[HSE06] In5GaN5Sb in P3m1, neutral N vacancy (site 2 of 5), 36-atom cell, from the pure elements (remark: doubtful: it includes the strain energy of another functional's geometry): E_form = 1.8 eV
[MACE-MPA-0+D3(BJ) (machine-learned potential)] Cd5PbS3Te3 in Cm, neutral cadmium vacancy (VCd) (site 4 of 5), 36-site supercell, all Δμ = 0 relative to the elemental phases: E_form = 1.5 eV
[r2SCAN] ordered Sn0.5Ge0.5Se in P2_1/c, neutral germanium-on-selenium antisite (GeSe) (next to 2 Ge and 1 Sn), 32-site supercell, all Δμ = 0 relative to the elemental phases (remark: doubtful: it includes the strain energy of another functional's geometry): E_form = 2.3 eV
[HSE06] Sn7Ge9 in P3m1, neutral Sn vacancy (site 2 of 7), 48-atom cell, Ge-rich (remark: doubtful: it includes the strain energy of another functional's geometry): E_form = 3.2 eV